Relaxed structures from a DFT study of Ni on Y's site in YAl3N4 (Cm)

They can include metastable forms and reference structures, such as a clean host or a free molecule. Learned potentials proposed many of the starting structures, and made any amorphous part.

A periodic cell (Al27N36NiY8, charge +3), relaxed in HSE06 with forces of up to 0.13 eV/Å left:
72
Lattice="0 -9.8123 0 9.1326 0 5.0285 -8.6343 -4.9061 5.0669" pbc="T T T"
Y 0.017 -2.925 0.141
N 0.154 -4.759 1.237
N 0.204 -8.367 1.297
Al 1.85 -4.896 2.043
Al 1.908 -8.218 2.093
Al -1.322 -8.229 2.395
Al -1.327 -4.907 2.362
Al 2.555 -1.627 2.359
Al -1.733 -11.393 2.516
N -1.179 -3.173 3.276
N -1.223 -9.867 3.382
N -1.179 -6.557 3.364
N 4.511 -1.682 3.416
N 4.786 -8.202 3.495
N 4.759 -4.961 3.462
N 1.383 -1.623 3.848
N 1.3 -8.196 3.925
N 1.284 -4.897 3.898
N -4.605 -9.814 4.015
N -4.607 -6.564 4.006
N -4.573 -3.306 4.026
N 7.245 -3.283 4.011
N 7.179 -0.142 4.157
Al 0.457 -3.24 4.327
Al 0.426 -9.83 4.403
Al 0.43 -6.555 4.398
Al -5.488 -11.47 4.504
Al -5.517 -8.192 4.515
Al -5.461 -4.934 4.541
Al 6.378 -4.942 4.493
Al 6.152 -1.827 4.508
Al 6.321 -8.078 4.57
N 8.113 -0.615 4.899
Y 3.202 -4.942 5.038
Y -8.554 -11.468 5.107
Y -2.659 -9.818 5.099
Y 3.202 -8.167 5.055
Y -2.651 -6.563 5.054
Y -2.606 -3.321 5.056
Ni -8.144 -14.567 5.154
Y 3.164 -11.457 5.259
N -2.555 -11.502 6.389
N -2.518 -8.172 6.426
N 3.343 -6.549 6.436
N -5.828 -11.463 6.538
N 0.102 -9.834 6.496
N 3.292 -9.74 6.458
N -5.762 -8.185 6.534
N 6.026 -8.191 6.515
N 0.166 -6.566 6.515
N -2.446 -4.944 6.471
N 6.021 -4.928 6.51
N 3.307 -3.376 6.463
N 0.141 -3.271 6.477
N 5.838 -1.673 6.482
N -5.669 -4.892 6.557
Al -0.69 -4.931 6.977
Al -0.841 -11.467 7.152
Al 4.977 -9.748 7.177
Al -0.814 -8.193 7.177
Al 5.06 -6.546 7.157
Al 4.999 -3.374 7.183
Al -4.021 -11.485 7.524
Al -3.982 -8.293 7.514
Al -3.933 -4.859 7.539
Al 1.817 -9.798 7.574
Al 1.885 -6.57 7.561
Al 1.842 -3.307 7.575
N 2.019 -11.467 8.496
N 1.916 -8.179 8.611
N 1.955 -4.935 8.63
N -1.35 -11.476 9.042

A periodic cell (Al27N36NiY8, net moment 3 μB), relaxed in HSE06:
72
Lattice="0 -9.8123 0 9.1326 0 5.0285 -8.6343 -4.9061 5.0669" pbc="T T T"
N 0.131 -8.382 1.22
N 0.131 -1.429 1.219
N 0.145 -4.906 1.275
Al 1.842 -8.241 2.042
Al 1.842 -1.568 2.042
Al 1.84 -4.905 2.059
Al -1.336 -8.235 2.401
Al -1.325 -4.906 2.404
Al -1.335 -1.576 2.401
N -1.192 -6.568 3.375
N 4.711 -4.907 3.421
N -1.191 -3.243 3.375
N -1.226 -9.812 3.455
N 4.757 -8.191 3.464
N 4.757 -1.623 3.463
N 1.296 -8.184 3.914
N 1.292 -4.904 3.933
N 1.295 -1.624 3.914
N -4.643 -9.809 3.966
N -4.641 -6.52 3.992
N -4.641 -3.287 3.991
Al 0.409 -6.547 4.433
Al 6.336 -4.904 4.449
Al 0.41 -3.262 4.433
Al -5.527 -11.452 4.479
Al 0.396 -9.811 4.457
Al -5.527 -8.168 4.479
Al 6.38 -8.189 4.484
Al -5.579 -4.904 4.545
Al 6.379 -1.62 4.484
Ni 9.109 -9.812 5.031
Y 3.219 -8.156 5.043
Y -2.674 -6.525 5.037
Y 3.213 -4.906 5.039
Y -2.675 -3.289 5.036
Y 3.219 -1.655 5.043
Y -8.615 -11.524 5.058
Y -2.718 -9.812 5.056
Y -8.615 -8.099 5.059
N -2.571 -11.468 6.381
N 3.341 -9.812 6.36
N -2.571 -8.159 6.381
N 3.32 -6.517 6.418
N -2.515 -4.907 6.425
N 3.32 -3.295 6.418
N -5.843 -11.469 6.518
N 0.097 -9.811 6.496
N -5.844 -8.153 6.519
N 6.009 -8.175 6.503
N 0.111 -6.545 6.496
N 6.012 -4.904 6.495
N 0.111 -3.265 6.497
N 6.01 -1.633 6.502
N -5.751 -4.905 6.561
Al -0.86 -11.45 7.133
Al 5.043 -9.81 7.122
Al -0.86 -8.173 7.133
Al 5.044 -6.529 7.141
Al 5.044 -3.28 7.141
Al -0.803 -4.905 7.181
Al -4.034 -11.469 7.516
Al 1.868 -9.813 7.492
Al -4.035 -8.157 7.516
Al 1.837 -6.528 7.54
Al -4.011 -4.907 7.524
Al 1.837 -3.285 7.54
N 1.992 -11.441 8.479
N 1.991 -8.185 8.48
N 1.844 -4.907 8.643
N -1.406 -11.441 9.009
N -1.406 -8.178 9.009
N -1.255 -4.904 9.092

A periodic cell (Al27N36NiY8, charge -1, net moment 2 μB), relaxed in HSE06 with forces of up to 0.13 eV/Å left:
72
Lattice="0 -9.8123 0 9.1326 0 5.0285 -8.6343 -4.9061 5.0669" pbc="T T T"
N 0.127 -8.34 1.277
N 0.142 -4.907 1.273
N 0.128 -1.471 1.277
Al 1.811 -8.244 2.051
Al 1.834 -4.905 2.056
Al 1.812 -1.565 2.05
Al -1.316 -8.237 2.409
Al -1.317 -4.907 2.412
Al -1.315 -1.576 2.408
N -1.2 -6.558 3.398
N 4.714 -4.907 3.425
N -1.199 -3.255 3.397
N -1.231 -9.813 3.484
N 4.752 -8.19 3.453
N 4.752 -1.626 3.452
N 1.297 -8.184 3.945
N 1.289 -4.903 3.936
N 1.298 -1.624 3.946
N -4.646 -9.809 3.967
N -4.64 -6.525 3.981
N -4.639 -3.281 3.98
Al 0.403 -6.548 4.446
Al 0.403 -3.26 4.445
Al -5.53 -11.453 4.479
Al 0.395 -9.811 4.475
Al -5.531 -8.166 4.48
Al 6.386 -8.21 4.475
Al -5.591 -4.904 4.515
Al 6.345 -4.904 4.451
Al 6.386 -1.598 4.475
Y 3.228 -8.171 5.036
Y -2.685 -6.529 5.036
Y 3.213 -4.907 5.037
Y -2.683 -3.284 5.036
Y 3.23 -1.638 5.037
Y -8.615 -11.548 5.066
Y -2.729 -9.813 5.066
Y -8.615 -8.077 5.067
N -2.571 -11.465 6.387
N 3.343 -9.811 6.372
N -2.571 -8.162 6.387
N 3.339 -6.53 6.394
N -2.53 -4.907 6.403
N 3.338 -3.281 6.394
N -5.838 -11.464 6.521
N 0.096 -9.811 6.513
N -5.838 -8.157 6.522
N 6.012 -8.18 6.509
N 0.105 -6.546 6.495
N 6.017 -4.904 6.495
N 0.105 -3.263 6.495
N 6.012 -1.628 6.507
N -5.76 -4.904 6.553
Al -0.861 -11.452 7.14
Al 5.051 -9.81 7.123
Al -0.861 -8.171 7.14
Al 5.053 -6.536 7.132
Al 5.053 -3.272 7.132
Al -0.821 -4.905 7.187
Al -4.039 -11.469 7.517
Al 1.869 -9.813 7.504
Al -4.039 -8.159 7.516
Al 1.851 -6.522 7.521
Al -4.018 -4.907 7.514
Al 1.85 -3.292 7.521
N 1.999 -11.45 8.474
N 1.998 -8.177 8.474
N 1.899 -4.907 8.541
N -1.412 -11.447 9.01
N -1.412 -8.173 9.01
N -1.305 -4.903 9.053
Ni 0.508 -4.906 10.044

A periodic cell (Al27N36NiY8, charge -2, net moment 1 μB), relaxed in HSE06:
72
Lattice="0 -9.8123 0 9.1326 0 5.0285 -8.6343 -4.9061 5.0669" pbc="T T T"
N 0.127 -4.886 1.241
N 0.148 -8.274 1.331
N 0.141 -1.472 1.286
Al 1.811 -4.892 2.032
Al 1.797 -1.544 2.04
Al 1.818 -8.228 2.051
Al -1.31 -8.221 2.407
Al -1.311 -4.892 2.398
Al -1.298 -1.561 2.39
N 4.736 -8.172 3.436
N -1.209 -6.537 3.401
N 4.699 -4.896 3.423
N -1.211 -3.245 3.396
N 4.724 -1.629 3.443
N -1.236 -9.8 3.484
N 1.277 -4.892 3.923
N 1.289 -11.423 3.956
N -4.646 -9.803 3.957
N 1.301 -8.171 3.964
N -4.641 -6.523 3.973
N -4.647 -3.273 3.975
Al 6.388 -8.206 4.447
Al 0.395 -6.538 4.444
Al 6.335 -4.892 4.445
Al 0.39 -3.248 4.439
Al -5.535 -11.446 4.472
Al 0.392 -9.797 4.474
Al -5.534 -8.16 4.468
Al -5.62 -4.902 4.515
Al 6.369 -1.595 4.458
Y 3.234 -8.163 5.031
Y -2.694 -6.528 5.029
Y 3.199 -4.9 5.033
Y -2.694 -3.275 5.026
Y 3.217 -1.637 5.038
Y -2.734 -9.804 5.058
N -2.581 -11.454 6.379
N 3.345 -9.805 6.365
N -2.581 -8.159 6.386
N 3.341 -6.527 6.38
N -2.544 -4.902 6.376
N 3.326 -3.276 6.391
N -5.831 -11.444 6.513
N 0.088 -9.804 6.512
N -5.836 -8.153 6.505
N 6.011 -8.17 6.502
N 0.094 -6.54 6.487
N 6.009 -4.895 6.492
N 0.09 -3.257 6.483
N 6.003 -1.622 6.502
N -5.75 -4.893 6.558
Al -0.872 -11.447 7.133
Al 5.053 -9.804 7.113
Al -0.871 -8.162 7.138
Al 5.05 -6.53 7.125
Al 5.041 -3.264 7.127
Al -0.837 -4.899 7.19
Al -4.05 -11.454 7.509
Al 1.87 -9.806 7.499
Al -4.06 -8.154 7.506
Al 1.851 -6.515 7.52
Al -4.014 -4.901 7.51
Al 1.831 -3.306 7.548
N 2.007 -11.435 8.46
N 2.002 -8.174 8.46
N 1.931 -4.925 8.504
N -1.438 -11.427 8.993
N -1.428 -8.166 9.002
N -1.412 -4.911 8.994
Ni 0.429 -14.51 9.932
Y 0.504 -11.571 10.067
Y 0.511 -8.015 10.083

A periodic cell (Al27N36NiY8, charge -3), relaxed in HSE06 with forces of up to 0.13 eV/Å left:
72
Lattice="0 -9.8123 0 9.1326 0 5.0285 -8.6343 -4.9061 5.0669" pbc="T T T"
N 0.146 -4.92 1.226
N 0.144 -1.455 1.246
N 0.293 -8.296 1.409
Al 1.829 -4.916 2.021
Al 1.8 -1.525 2.015
Al 1.934 -8.238 2.089
Al -1.305 -8.287 2.315
Al -1.288 -4.917 2.393
Al -1.288 -1.541 2.358
N 4.823 -8.198 3.439
N -1.178 -6.567 3.378
N 4.715 -4.906 3.421
N -1.196 -3.253 3.373
N 4.731 -1.669 3.439
N -1.205 -9.809 3.488
N 1.288 -4.899 3.908
N 1.298 -1.616 3.933
N -4.648 -9.816 3.975
N 1.399 -8.178 4.008
N -4.64 -6.523 3.994
N -4.636 -3.275 3.976
Al 0.43 -6.57 4.426
Al 6.353 -4.903 4.437
Al 0.4 -3.252 4.419
Al -5.528 -11.459 4.49
Al 0.429 -9.786 4.465
Al -5.528 -8.164 4.472
Al 6.546 -8.249 4.493
Al -5.638 -4.904 4.522
Al 6.368 -1.65 4.455
Y -2.716 -9.819 5.04
Y -2.667 -6.556 5.001
Y 3.204 -4.901 5.021
Y -2.676 -3.295 5.01
Y 3.217 -1.636 5.021
Y 3.349 -8.172 5.063
Y -8.602 -8.037 5.056
Ni 8.531 -9.421 5.203
N -2.504 -4.932 6.348
N -2.549 -11.468 6.351
N 3.338 -9.833 6.379
N -2.57 -8.178 6.381
N 3.345 -6.511 6.377
N 3.344 -3.27 6.37
N -5.766 -11.449 6.533
N 0.108 -9.809 6.503
N -5.835 -8.165 6.497
N 0.117 -6.566 6.466
N 6.02 -4.902 6.498
N 0.113 -3.267 6.471
N 5.997 -1.637 6.51
N 5.916 -8.162 6.577
N -5.687 -4.911 6.572
Al -0.849 -11.447 7.121
Al 5.038 -9.815 7.136
Al -0.856 -8.175 7.134
Al 5.046 -3.271 7.129
Al 5.034 -6.523 7.151
Al -0.795 -4.939 7.168
Al -3.979 -11.476 7.526
Al 1.867 -9.82 7.506
Al -4.057 -8.174 7.493
Al 1.866 -6.502 7.52
Al -3.943 -4.926 7.521
Al 1.86 -3.321 7.538
N 2.006 -11.454 8.477
N 2.013 -8.177 8.456
N 1.961 -4.915 8.48
N -1.415 -5.033 8.935
N -1.427 -11.39 8.95
N -1.406 -8.192 9.002
Y 0.492 -11.649 10.076

A periodic cell (Al27N36NiY8, charge +1, net moment 4 μB), relaxed in HSE06 with forces of up to 0.15 eV/Å left:
72
Lattice="0 -9.8123 0 9.1326 0 5.0285 -8.6343 -4.9061 5.0669" pbc="T T T"
Y 0.033 -3.104 0.03
N 0.133 -8.395 1.193
N 0.135 -4.842 1.255
N 0.124 -1.308 1.298
Al 1.844 -8.236 2.035
Al 1.832 -4.898 2.057
Al 1.938 -1.57 2.09
Al -1.429 -11.413 2.434
Al -1.336 -8.232 2.376
Al -1.337 -4.905 2.393
N -1.199 -9.83 3.419
N -1.189 -6.573 3.358
N 4.718 -4.901 3.426
N -1.199 -3.24 3.373
N 4.766 -8.188 3.459
N 4.746 -1.626 3.465
N 1.299 -8.189 3.902
N 1.282 -4.905 3.922
N 1.315 -1.629 3.912
N -4.626 -9.812 3.975
N -4.644 -6.529 3.991
N -4.647 -3.299 3.997
Al 0.411 -6.554 4.418
Al 0.411 -3.264 4.431
Al -5.525 -11.454 4.482
Al 0.418 -9.813 4.457
Al -5.523 -8.178 4.48
Al 6.376 -8.171 4.486
Al -5.57 -4.915 4.55
Al 6.344 -4.904 4.455
Al 6.363 -1.637 4.479
Y 3.222 -8.168 5.034
Y -2.671 -6.53 5.032
Y 3.207 -4.92 5.036
Y -2.683 -3.295 5.046
Y -8.607 -11.493 5.067
Y -2.688 -9.812 5.051
Y 3.231 -1.664 5.07
N -2.576 -11.462 6.374
N 3.332 -9.808 6.373
N -2.567 -8.162 6.383
N 3.316 -6.534 6.418
N -2.509 -4.917 6.427
N 3.312 -3.319 6.426
N -5.858 -11.461 6.516
N 0.092 -9.818 6.487
N 6.012 -8.183 6.497
N -5.859 -8.142 6.513
N 0.115 -6.55 6.495
N 6.009 -4.912 6.497
N 0.111 -3.269 6.496
N 5.991 -1.647 6.497
N -5.743 -4.902 6.561
Al -0.865 -11.454 7.135
Al 5.031 -9.801 7.127
Al -0.852 -8.176 7.135
Al 5.041 -6.537 7.139
Al 5.029 -3.308 7.15
Al -0.793 -4.911 7.153
Al -4.034 -11.459 7.516
Al 1.856 -9.82 7.498
Al -4.025 -8.163 7.519
Al 1.834 -6.554 7.525
Al -3.999 -4.904 7.528
Al 1.831 -3.281 7.538
N 1.99 -11.447 8.482
N 1.964 -8.197 8.508
N 1.837 -4.925 8.648
N -1.398 -11.441 9.012
N -1.374 -8.177 9.026
N -1.258 -4.916 9.092
Ni 0.45 -4.884 10.009

A periodic cell (Al27N36NiY8, charge +1, net moment 2 μB), relaxed in HSE06 with forces of up to 0.15 eV/Å left:
72
Lattice="0 -9.8123 0 9.1326 0 5.0285 -8.6343 -4.9061 5.0669" pbc="T T T"
Y 0.029 -6.661 0.03
Y 0.027 -3.148 0.029
N 0.134 -8.526 1.237
N 0.145 -4.904 1.237
N 0.13 -1.286 1.239
Al 1.834 -4.904 2.049
Al 1.883 -8.273 2.066
Al 1.892 -1.541 2.069
Al -1.383 -11.362 2.421
Al -1.372 -8.266 2.421
Al -1.328 -4.909 2.369
N -1.169 -6.581 3.33
N -1.169 -3.232 3.327
N 4.724 -4.907 3.416
N -1.243 -9.814 3.485
N 4.757 -8.196 3.471
N 4.755 -1.618 3.467
N 1.299 -8.19 3.907
N 1.294 -4.903 3.916
N 1.301 -1.615 3.908
N -4.656 -9.811 3.977
N -4.64 -6.522 3.994
N -4.634 -3.284 3.994
Al 0.421 -6.548 4.413
Al 0.422 -3.258 4.414
Al -5.538 -11.456 4.481
Al 0.395 -9.809 4.473
Al -5.535 -8.167 4.48
Al 6.367 -8.174 4.491
Al -5.554 -4.902 4.549
Al 6.354 -4.903 4.452
Al 6.367 -1.631 4.484
Y -2.655 -6.533 5.016
Y 3.216 -4.908 5.035
Y -2.65 -3.283 5.018
Y -2.742 -9.812 5.092
Y 3.215 -8.169 5.051
Y 3.223 -1.644 5.055
N -2.568 -11.486 6.39
N 3.319 -9.812 6.386
N -2.568 -8.141 6.388
N 3.316 -6.52 6.419
N -2.507 -4.908 6.403
N 3.315 -3.296 6.421
N -5.87 -11.485 6.518
N 0.09 -9.81 6.501
N 6.006 -8.183 6.503
N -5.871 -8.135 6.519
N 0.114 -6.546 6.484
N 6.008 -4.904 6.491
N 0.113 -3.264 6.483
N 6.004 -1.626 6.499
N -5.721 -4.905 6.558
Al -0.855 -11.45 7.143
Al 5.022 -9.808 7.134
Al -0.856 -8.171 7.142
Al 5.04 -6.526 7.141
Al -0.795 -4.905 7.139
Al 5.038 -3.288 7.142
Al -4.031 -11.477 7.521
Al 1.844 -9.812 7.514
Al -4.028 -8.15 7.522
Al 1.829 -6.544 7.523
Al -3.988 -4.906 7.521
Al 1.828 -3.269 7.524
N 1.962 -11.449 8.501
N 1.963 -8.178 8.501
N 1.842 -4.906 8.644
N -1.383 -11.449 9.028
N -1.384 -8.169 9.027
N -1.251 -4.903 9.076
Ni 0.459 -4.906 9.995

A periodic cell (Al27N36NiY8, charge +4, net moment 1 μB), relaxed in DD-RSH-CAM with forces of up to 0.14 eV/Å left:
72
Lattice="0 -9.8123 0 9.1326 0 5.0285 -8.6343 -4.9061 5.0669" pbc="T T T"
Y 0.029 -2.94 0.134
N 0.183 -8.288 1.314
N 0.149 -4.727 1.257
Al 1.858 -4.881 2.046
Al 1.906 -8.182 2.087
Al 2.576 -1.621 2.34
Al -1.328 -8.215 2.398
Al -1.337 -4.906 2.382
Al -1.764 -11.437 2.609
N -1.221 -3.207 3.346
N -1.236 -9.871 3.369
N -1.199 -6.553 3.384
N 4.771 -8.163 3.503
N 4.77 -4.944 3.459
N 4.508 -1.682 3.452
N 1.354 -1.625 3.778
N 1.295 -8.211 3.899
N 1.287 -4.902 3.891
N -4.596 -9.823 4.012
N -4.588 -6.575 4.009
N -4.572 -3.317 4.025
N 7.25 -3.268 4.013
Al 0.436 -6.576 4.347
Al 0.452 -3.24 4.283
Al 0.417 -9.836 4.358
Al -5.483 -11.472 4.498
N 7.031 -9.911 4.457
Al -5.502 -8.201 4.511
Al -5.44 -4.952 4.502
Al 6.38 -4.928 4.489
Al 6.24 -7.927 4.615
Al 6.065 -1.947 4.587
N 8.023 -0.566 4.847
Y 3.213 -4.963 5.031
Ni -8.044 -14.437 5.126
Y -8.556 -11.418 5.107
Y -2.66 -9.807 5.103
Y 3.178 -8.194 5.056
Y -2.651 -6.54 5.084
Y -2.643 -3.344 5.119
Y 3.075 -11.476 5.253
N -2.544 -11.493 6.389
N -2.508 -8.16 6.432
N 3.371 -6.574 6.417
N 3.344 -3.384 6.436
N 0.21 -3.244 6.421
N -5.821 -11.444 6.531
N 0.114 -9.84 6.498
N 3.303 -9.772 6.452
N -5.743 -8.182 6.527
N 6.018 -8.179 6.524
N 0.222 -6.599 6.455
N -5.639 -4.883 6.543
N 6.032 -4.937 6.508
N 5.866 -1.71 6.517
N -2.343 -4.95 6.588
Al -0.536 -4.927 6.737
Al -0.827 -11.458 7.14
Al 4.973 -9.758 7.182
Al -0.801 -8.196 7.159
Al 5.062 -6.547 7.169
Al 5.006 -3.394 7.191
Al -4.022 -11.458 7.515
Al -3.977 -8.286 7.512
Al 1.922 -6.6 7.536
Al -3.894 -14.662 7.589
Al 1.836 -9.809 7.573
Al 1.902 -3.316 7.561
N 2.024 -11.488 8.497
N 1.926 -8.194 8.61
N 1.988 -4.984 8.567
N -1.348 -11.448 9.035

A periodic cell (Al27N36NiY8, charge +3), relaxed in DD-RSH-CAM with forces of up to 0.17 eV/Å left:
72
Lattice="0 -9.8123 0 9.1326 0 5.0285 -8.6343 -4.9061 5.0669" pbc="T T T"
Y 0.068 -6.494 0.047
Y 0.023 -2.867 0.109
N 0.146 -4.689 1.25
N 0.16 -8.298 1.301
Al 1.848 -4.871 2.041
Al 1.874 -8.215 2.072
Al -1.325 -8.219 2.39
Al -1.331 -4.89 2.375
Al 2.583 -1.622 2.354
Al -1.758 -11.424 2.582
N -1.217 -3.19 3.345
N -1.238 -9.87 3.38
N -1.194 -6.546 3.38
N 4.507 -1.68 3.439
N 4.794 -8.184 3.5
N 4.767 -4.951 3.461
N 1.367 -1.629 3.807
N 1.302 -8.214 3.907
N 1.282 -4.902 3.894
N -4.609 -9.831 4.017
N -4.605 -6.582 4.004
N -4.597 -3.333 4.035
N 7.242 -3.268 4.009
Al 0.451 -3.239 4.298
Al 0.419 -9.838 4.367
Al 0.435 -6.58 4.356
Al -5.497 -11.483 4.508
N 7.043 -9.935 4.474
Al -5.513 -8.207 4.515
Al -5.489 -4.97 4.519
Al 6.381 -4.935 4.489
Al 6.313 -8.042 4.592
Al 6.131 -1.846 4.574
N 8.111 -0.557 4.89
Ni -8.181 -14.361 5.007
Y 3.201 -8.201 5.043
Y 3.207 -4.964 5.03
Y -2.669 -9.817 5.103
Y -2.66 -6.553 5.07
Y -2.654 -3.345 5.104
Y 3.119 -11.482 5.256
N -2.551 -11.504 6.386
N -2.509 -8.167 6.424
N 3.37 -6.582 6.405
N 3.326 -3.395 6.445
N 0.185 -3.253 6.433
N -5.833 -11.455 6.542
N 0.104 -9.844 6.5
N 3.295 -9.773 6.452
N -5.736 -8.181 6.534
N 6.013 -8.188 6.536
N 0.21 -6.602 6.455
N 6.026 -4.939 6.516
N 5.84 -1.711 6.542
N -2.359 -4.961 6.554
N -5.636 -4.89 6.553
Al -0.559 -4.937 6.777
Al -0.837 -11.466 7.148
Al 4.969 -9.765 7.186
Al -0.809 -8.2 7.168
Al 5.063 -6.561 7.16
Al 4.993 -3.397 7.198
Al -4.02 -11.473 7.526
Al -3.966 -8.284 7.523
Al 1.922 -6.598 7.529
Al 1.827 -9.814 7.572
Al -3.898 -4.856 7.574
Al 1.878 -3.33 7.569
N 2.015 -11.491 8.502
N 1.924 -8.193 8.597
N 1.954 -5.003 8.555
N -1.353 -11.463 9.036

A periodic cell (Al27N36NiY8, charge +3, net moment 2 μB), relaxed in DD-RSH-CAM with forces of up to 0.27 eV/Å left:
72
Lattice="0 -9.8123 0 9.1326 0 5.0285 -8.6343 -4.9061 5.0669" pbc="T T T"
Y -0.017 -2.909 0.103
N 0.185 -8.225 1.312
N 0.144 -4.709 1.255
Al 1.851 -4.869 2.041
Al 1.895 -8.173 2.077
Al -1.324 -8.204 2.389
Al -1.335 -4.892 2.38
Al 2.598 -1.623 2.355
Al -1.763 -11.417 2.551
N -1.212 -3.178 3.33
N -1.222 -9.867 3.357
N -1.205 -6.538 3.395
N 4.505 -1.694 3.422
N 4.801 -8.186 3.503
N 4.761 -4.965 3.456
N 1.38 -1.624 3.808
N 1.299 -8.201 3.905
N 1.279 -4.898 3.891
N -4.607 -9.817 4.017
N -4.613 -6.568 4.004
N -4.59 -3.317 4.03
N 7.226 -3.306 3.988
Al 0.455 -3.229 4.292
Al 0.429 -9.836 4.357
Al 0.426 -6.57 4.359
Al -5.49 -11.469 4.505
N 7.012 -9.961 4.498
Al -5.519 -8.197 4.516
Al 6.368 -4.953 4.484
Al -5.471 -4.947 4.518
Al 6.319 -8.056 4.605
Al 6.142 -1.869 4.57
Y 3.202 -8.192 5.043
Y 3.204 -4.955 5.023
N 8.023 -0.683 4.992
Ni -8.124 -14.419 5.102
Y -8.566 -11.394 5.096
Y -2.657 -9.823 5.082
Y -2.672 -6.554 5.075
Y -2.643 -3.342 5.091
Y 3.14 -11.481 5.251
N -2.544 -11.503 6.376
N 3.295 -9.759 6.448
N -2.514 -8.18 6.413
N 3.361 -6.568 6.407
N 3.326 -3.395 6.438
N 0.188 -3.258 6.431
N -5.815 -11.441 6.536
N 0.106 -9.848 6.495
N -5.739 -8.184 6.529
N 6.01 -8.175 6.547
N 0.207 -6.601 6.464
N -2.361 -4.954 6.545
N 6.025 -4.937 6.514
N 5.81 -1.715 6.54
N -5.639 -4.883 6.553
Al -0.566 -4.938 6.781
Al -0.837 -11.471 7.145
Al 4.966 -9.756 7.186
Al -0.814 -8.213 7.156
Al 5.056 -6.551 7.161
Al 4.993 -3.391 7.193
Al -4.007 -11.48 7.52
Al -3.968 -8.297 7.518
Al 1.915 -6.591 7.534
Al 1.829 -9.804 7.564
Al -3.888 -4.86 7.58
Al 1.887 -3.316 7.562
N 2.023 -11.481 8.493
N 1.916 -8.188 8.601
N 1.973 -4.977 8.566
N -1.357 -11.476 9.034

A periodic cell (Al27N36NiY8, charge +2, net moment 1 μB), relaxed in DD-RSH-CAM with forces of up to 0.17 eV/Å left:
72
Lattice="0 -9.8123 0 9.1326 0 5.0285 -8.6343 -4.9061 5.0669" pbc="T T T"
Y 0.026 -6.643 0.024
Y 0.026 -3.171 0.023
N 0.115 -8.519 1.218
N 0.115 -1.292 1.212
N 0.126 -4.908 1.257
Al 1.826 -4.905 2.049
Al 1.895 -8.257 2.063
Al 1.888 -1.55 2.058
Al -1.389 -11.367 2.425
Al -1.395 -8.256 2.429
Al -1.349 -4.906 2.384
N -1.2 -6.579 3.359
N 4.72 -4.907 3.413
N -1.201 -3.232 3.359
N -1.252 -9.811 3.471
N 4.725 -8.177 3.477
N 4.725 -1.637 3.476
N 1.29 -8.196 3.886
N 1.291 -4.903 3.913
N 1.286 -1.612 3.884
N -4.649 -9.81 3.972
N -4.615 -6.517 4.009
N -4.615 -3.29 4.008
Al 0.423 -6.554 4.382
Al 6.344 -4.904 4.447
Al 0.421 -3.254 4.381
Al -5.527 -11.454 4.481
Al 0.383 -9.81 4.451
Al -5.527 -8.168 4.482
Al 6.326 -8.128 4.494
Al -5.54 -4.904 4.538
Al 6.326 -1.68 4.493
Y 3.216 -4.907 5.038
Y -2.738 -9.815 5.078
Y 3.192 -8.159 5.063
Y -2.651 -6.508 5.073
Y -2.651 -3.306 5.072
Y 3.19 -1.65 5.06
N -2.57 -11.488 6.385
N 3.322 -9.813 6.378
N -2.571 -8.141 6.384
N 3.334 -6.515 6.426
N 3.334 -3.295 6.425
N -5.879 -11.481 6.51
N 0.094 -9.811 6.499
N 6.009 -8.179 6.49
N -5.881 -8.141 6.51
N 0.143 -6.555 6.474
N 6.01 -4.904 6.489
N 0.146 -3.255 6.476
N 6.011 -1.628 6.489
N -5.722 -4.904 6.552
N -2.445 -4.907 6.574
Al -0.852 -11.444 7.133
Al 5.019 -9.811 7.126
Al -0.852 -8.179 7.133
Al 5.05 -6.519 7.149
Al -0.654 -4.905 7.092
Al 5.051 -3.288 7.148
Al -4.041 -11.464 7.521
Al 1.858 -9.814 7.511
Al -4.042 -8.162 7.52
Al 1.859 -6.567 7.517
Al 1.859 -3.247 7.517
Al -4.023 -4.907 7.582
N 1.972 -11.445 8.505
N 1.972 -8.181 8.503
N 1.845 -4.908 8.629
N -1.385 -11.445 9.014
N -1.386 -8.175 9.013
N -1.313 -4.903 9.032
Ni 0.504 -4.908 9.959

A periodic cell (Al27N36NiY8, net moment 3 μB), relaxed in DD-RSH-CAM with forces of up to 0.13 eV/Å left:
72
Lattice="0 -9.8123 0 9.1326 0 5.0285 -8.6343 -4.9061 5.0669" pbc="T T T"
N 0.128 -8.368 1.206
N 0.128 -1.442 1.205
N 0.144 -4.906 1.285
Al 1.832 -8.236 2.039
Al 1.832 -1.573 2.039
Al 1.839 -4.905 2.063
Al -1.326 -8.23 2.399
Al -1.323 -4.906 2.411
Al -1.325 -1.582 2.399
N -1.219 -9.812 3.447
N -1.191 -6.568 3.382
N 4.712 -4.907 3.423
N -1.19 -3.244 3.381
N 4.759 -8.191 3.464
N 4.759 -1.623 3.463
N 1.294 -8.183 3.912
N 1.293 -4.904 3.935
N 1.294 -1.625 3.913
N -4.64 -9.809 3.966
N -4.641 -6.521 3.991
N -4.641 -3.286 3.991
Al 0.408 -6.546 4.433
Al 6.332 -4.904 4.447
Al 0.409 -3.262 4.432
Al -5.527 -11.451 4.476
Al 0.396 -9.811 4.452
Al -5.527 -8.169 4.476
Al 6.379 -8.189 4.48
Al -5.575 -4.904 4.543
Al 6.379 -1.62 4.48
Ni 9.11 -9.811 5.033
Y 3.217 -8.156 5.041
Y -2.677 -6.526 5.038
Y 3.214 -4.906 5.04
Y -2.677 -3.288 5.038
Y 3.218 -1.656 5.041
Y -8.615 -11.512 5.055
Y -2.713 -9.813 5.05
Y -8.615 -8.112 5.055
N -2.571 -11.465 6.379
N 3.344 -9.812 6.357
N -2.571 -8.162 6.379
N 3.319 -6.517 6.417
N -2.522 -4.907 6.424
N 3.319 -3.295 6.417
N -5.844 -11.466 6.521
N 0.097 -9.811 6.499
N -5.844 -8.155 6.521
N 6.01 -8.175 6.505
N 0.109 -6.543 6.504
N 6.011 -4.904 6.5
N 0.11 -3.267 6.505
N 6.011 -1.634 6.505
N -5.762 -4.904 6.564
Al -0.863 -11.449 7.133
Al 5.043 -9.81 7.122
Al -0.863 -8.173 7.133
Al 5.04 -6.529 7.141
Al 5.04 -3.28 7.141
Al -0.813 -4.905 7.183
Al -4.029 -11.468 7.516
Al 1.876 -9.813 7.488
Al -4.029 -8.158 7.516
Al 1.843 -6.527 7.543
Al -4.014 -4.907 7.524
Al 1.842 -3.287 7.544
N 1.996 -11.44 8.48
N 1.996 -8.186 8.48
N 1.846 -4.907 8.655
N -1.407 -11.44 9.008
N -1.407 -8.18 9.008
N -1.248 -4.904 9.1
